First-principles data

LaCuS$_2$ (P3m1), (11$\bar{2}$0) slab, 10.1 Å thick film; DFT (r2SCAN); average distance from each atom to its closest neighbor: 2.418 Å; vertical distance between the film's topmost and bottommost nuclei: 8.481 Å; closest atom–atom distance: 2.245 Å
Co$_3$Cu$_2$ (R$\bar{3}$m), (10$\bar{1}$1) slab, 8.5 Å thick film; DFT (r2SCAN); average distance from each atom to its closest neighbor: 2.414 Å; vertical distance between the film's topmost and bottommost nuclei: 7.933 Å; closest atom–atom distance: 2.359 Å
Ru$_3$Ir (Pmmn), (100) slab, 4.3 Å thick film; DFT (r2SCAN); average distance from each atom to its closest neighbor: 2.531 Å; vertical distance between the film's topmost and bottommost nuclei: 2.039 Å; closest atom–atom distance: 2.503 Å
NbW$_3$Mo$_8$ (Cmmm), (010) slab, 4.7 Å thick film; DFT (r2SCAN); average distance from each atom to its closest neighbor: 2.579 Å; vertical distance between the film's topmost and bottommost nuclei: 3.026 Å; closest atom–atom distance: 2.482 Å
PtV$_2$S$_6$ (C2/m), 2D sheet, layer count 2; r2SCAN+D3(BJ); average distance from each atom to its closest neighbor: 2.342 Å; z$_{max}$ − z$_{min}$ of the atomic positions: 9.257 Å; mean interlayer d-spacing: 5.755 Å
MgCu2In (Fm-3m), (110) surface, 8.9 Å film; DFT (r2SCAN); average distance from each atom to its closest neighbor: 2.651 Å; vertical distance between the film's topmost and bottommost nuclei: 7.614 Å; closest atom–atom distance: 2.571 Å
Ti5Ru6Al (Immm), (001) surface, 19.3 Å film; DFT (r2SCAN); average distance from each atom to its closest neighbor: 2.589 Å; vertical distance between the film's topmost and bottommost nuclei: 17.27 Å; closest atom–atom distance: 2.524 Å
BaAg$_2$Bi$_2$ (P4/nmm), (100) slab, 7.4 Å thick film; DFT (r2SCAN); average distance from each atom to its closest neighbor: 3.002 Å; vertical distance between the film's topmost and bottommost nuclei: 5.479 Å; closest atom–atom distance: 2.840 Å
In$_2$Te (Cmcm), (010) slab, 12.9 Å thick film; DFT (r2SCAN); average distance from each atom to its closest neighbor: 3.017 Å; vertical distance between the film's topmost and bottommost nuclei: 11.34 Å; closest atom–atom distance: 2.939 Å
Pb$_2$O$_3$, (001)-oriented film, ca. 9 Å thick, outermost lead exchanged for silicon; DFT (PBEsol); average distance from each atom to its closest neighbor: 2.039 Å; z$_{max}$ − z$_{min}$ of the atomic positions: 8.160 Å; d$_{NN}$ between a substituted site and the rest of the film: 1.566 Å
SrIrSi (P2$_1$3), (001) slab, 12.9 Å thick film; DFT (r2SCAN); average distance from each atom to its closest neighbor: 2.540 Å; vertical distance between the film's topmost and bottommost nuclei: 11.90 Å; closest atom–atom distance: 2.226 Å
PdRhSe$_3$ (R$\bar{3}$), (10$\bar{1}$0) slab, 3.7 Å thick film; DFT (r2SCAN); average distance from each atom to its closest neighbor: 2.369 Å; vertical distance between the film's topmost and bottommost nuclei: 2.378 Å; closest atom–atom distance: 2.301 Å
Mg$_3$Y$_3$Au$_2$Ga (P$\bar{6}$2m), (10$\bar{1}$0) slab, 19.7 Å thick film; DFT (r2SCAN); average distance from each atom to its closest neighbor: 2.872 Å; vertical distance between the film's topmost and bottommost nuclei: 18.30 Å; closest atom–atom distance: 2.744 Å
Sc$_3$RhGaAl$_2$Sn$_2$ (Amm2), (010) slab, 17.9 Å thick film; DFT (r2SCAN); average distance from each atom to its closest neighbor: 2.680 Å; vertical distance between the film's topmost and bottommost nuclei: 16.44 Å; closest atom–atom distance: 2.522 Å
HgZn$_2$Te$_3$ (Cc), (010) slab, 13.2 Å thick film; hybrid DFT (HSE06); average distance from each atom to its closest neighbor: 2.657 Å; vertical distance between the film's topmost and bottommost nuclei: 11.46 Å; closest atom–atom distance: 2.593 Å
HgP$_2$ (Pna2$_1$), (100) slab, 9.8 Å thick film; hybrid DFT (HSE06); average distance from each atom to its closest neighbor: 2.283 Å; vertical distance between the film's topmost and bottommost nuclei: 7.678 Å; closest atom–atom distance: 2.169 Å
NdY$_3$S$_6$ (P2$_1$/m), (001) slab, 10.6 Å thick film; DFT (PBEsol); average distance from each atom to its closest neighbor: 2.646 Å; vertical distance between the film's topmost and bottommost nuclei: 9.709 Å; closest atom–atom distance: 2.518 Å
anatase HfO2 (I41/amd), (110) surface, 8.4 Å film; DFT (r2SCAN); average distance from each atom to its closest neighbor: 1.974 Å; vertical distance between the film's topmost and bottommost nuclei: 7.304 Å; closest atom–atom distance: 1.923 Å
RbO$_2$F$_2$ (C2/m), (010) slab, 8.8 Å thick film; DFT (PBEsol); average distance from each atom to its closest neighbor: 1.807 Å; vertical distance between the film's topmost and bottommost nuclei: 5.873 Å; closest atom–atom distance: 1.166 Å
LiSn$_3$BiTe$_5$, (11$\bar{2}$0)-oriented film, film thickness ~9 Å, plane indexed on the ordered lattice, Ge replacing the outermost Sn atoms; DFT (PBEsol); average distance from each atom to its closest neighbor: 2.819 Å; z$_{max}$ − z$_{min}$ of the atomic positions: 6.790 Å; d$_{NN}$ between a substituted site and the rest of the film: 2.728 Å
tetragonal GeP, (110) slab, 5.0 Å thick film; DFT (r2SCAN); average distance from each atom to its closest neighbor: 2.419 Å; vertical distance between the film's topmost and bottommost nuclei: 2.805 Å; closest atom–atom distance: 2.419 Å
Zr$_2$AlSi$_2$, (100)-oriented film, film thickness ~8 Å, plane indexed on the ordered lattice, Sn replacing the outermost Al atoms; DFT (PBEsol); average distance from each atom to its closest neighbor: 2.600 Å; z$_{max}$ − z$_{min}$ of the atomic positions: 6.710 Å; d$_{NN}$ between a substituted site and the rest of the film: 2.829 Å
AgSn$_2$Bi (Cmcm), (001) slab, 12.8 Å thick film; DFT (PBEsol); average distance from each atom to its closest neighbor: 2.902 Å; vertical distance between the film's topmost and bottommost nuclei: 11.13 Å; closest atom–atom distance: 2.802 Å
SrMgZn$_2$F$_8$ (Cmmm), (100) slab, 10.1 Å thick film; hybrid DFT (HSE06); average distance from each atom to its closest neighbor: 2.017 Å; vertical distance between the film's topmost and bottommost nuclei: 9.407 Å; closest atom–atom distance: 1.874 Å
Co$_2$PtNi$_2$, (110)-oriented film, film thickness ~7 Å, plane indexed on the ordered lattice, Mn replacing the outermost Pt atoms; DFT (PBEsol); average distance from each atom to its closest neighbor: 2.376 Å; z$_{max}$ − z$_{min}$ of the atomic positions: 5.665 Å; d$_{NN}$ between a substituted site and the rest of the film: 2.551 Å
Mg2Y3Ag (P4/mmm), (110) surface, 10.4 Å film; DFT (r2SCAN); average distance from each atom to its closest neighbor: 3.126 Å; vertical distance between the film's topmost and bottommost nuclei: 8.051 Å; closest atom–atom distance: 2.997 Å
Co2WSi2 (I4/mmm), (100) surface, 7.0 Å film; DFT (r2SCAN); average distance from each atom to its closest neighbor: 2.279 Å; vertical distance between the film's topmost and bottommost nuclei: 5.669 Å; closest atom–atom distance: 2.151 Å
Rb$_2$NaP (P6$_3$/mmc), (10$\bar{1}$0) slab, 18.2 Å thick film; DFT (r2SCAN); average distance from each atom to its closest neighbor: 3.116 Å; vertical distance between the film's topmost and bottommost nuclei: 18.24 Å; closest atom–atom distance: 2.655 Å
Sc$_4$Rh$_2$NiGa (R$\bar{3}$m), (10$\bar{1}$0) slab, 5.2 Å thick film; DFT (r2SCAN); average distance from each atom to its closest neighbor: 2.589 Å; vertical distance between the film's topmost and bottommost nuclei: 4.041 Å; closest atom–atom distance: 2.490 Å
Ag2CdSiSeTe3 (Cm), (010) surface, 4.4 Å film; hybrid DFT (HSE06); average distance from each atom to its closest neighbor: 2.531 Å; vertical distance between the film's topmost and bottommost nuclei: 4.089 Å; closest atom–atom distance: 2.306 Å
CaAg2Zn2 (I4/mmm), (100) surface, 8.2 Å film; DFT (r2SCAN); average distance from each atom to its closest neighbor: 2.710 Å; vertical distance between the film's topmost and bottommost nuclei: 6.832 Å; closest atom–atom distance: 2.526 Å
ZrCo$_4$P$_2$ (P4$_2$/mnm), (001) slab, 8.7 Å thick film; DFT (PBEsol); average distance from each atom to its closest neighbor: 2.265 Å; vertical distance between the film's topmost and bottommost nuclei: 7.183 Å; closest atom–atom distance: 2.178 Å